Simulation summary

Ag2SiF8 (C2/m); r²SCAN; distance to the next valence band of its spin: 0.02 eV
Rb2TcCl6 (Fm-3m, #225); r²SCAN+rVV10; distance to the next valence band of its spin: 0.14 eV
Pd(O2)Cl2 (P-1, #2); r²SCAN+rVV10; distance to the next valence band of its spin: 0.05 eV
Rb3Ag2PuCl9 (C2/m, #12); r²SCAN+rVV10; distance to the next valence band of its spin: 0.00 eV
K2PbNpS4 (P2/m, #10); r²SCAN+rVV10; distance to the next valence band of its spin: 0.22 eV
AlVO3 (P21/m, #11); r²SCAN+U; distance to the next valence band of its spin: 0.17 eV
Sr2CoRuO6 (C2/m); r²SCAN+U; distance to the next valence band of its spin: 0.26 eV
Y3MnS6 (Cmc21, #36); r²SCAN; distance to the next valence band of its spin: 0.01 eV